Computed values

Q: What does SevenNet-l3i5 (machine-learned potential) give for Cd2MgO6Zn3 (No. 146)?
A: The formation energy from the elements is -1.47 eV/atom.

Q: What does DFT-LDA give for C3GeO8 (No. 5) (+1% strain applied along the [100] axis)?
A: The hole effective mass (harmonic mean over directions) is 1.957 m₀.

Q: What does GGA-PBE give for GaO6Sc3 (No. 146) (in the In3GaO6 lattice)?
A: The computed Eg (direct) is 4.120 eV.

In the lab, Ni (Fm-3m) shows a saturation moment per atom of 0.604 μB (fcc).
Task: estimate the DFT-LDA result for fcc Ni.
Answer: total magnetic moment per atom 0.60 μB per atom